gaseous BaO, name: barium monoxide
functional: ωB97X-D3(BJ)
r(Ba-O): 1.920 Å